1. Sc4IrAl3 (space group Pmmm): HISS DOS near EF (about ±0.4 eV) 0.242 states/eV per atom
2. RhCu5, (010)-cut slab, about 7 Å thick: HSE06 DOS near EF (about ±0.2 eV) 0.255 states/eV per atom